{"formula": "F at a Σ = 5 (001) twist boundary in fcc Cu", "case": "A = 0.64 nm² per solute", "xc": "DFT (PBEsol)", "remark": "the same calculation in r2SCAN missed its lab check", "energy change on moving the solute from a substitutional site in bulk Cu to the most stable segregation site [eV]": -0.69}
{"formula": "W at the coincidence interface of Cu(111) with N-terminated TiN(111)", "case": "substituting on the most open Cu site, one solute atom per 0.66 nm², matched at 4:3 surface cells, rotated by 30°, TiN strained by -2.4% and -2.4%", "xc": "r2SCAN meta-GGA", "remark": "not checked against measurements; an idealized interface, with no sites tried inside the TiN; the two sides sheared, so it depends on the coverage", "dopant or impurity segregation energy, bulk Cu substitutional site as zero (negative if trapped) [eV]": -0.02}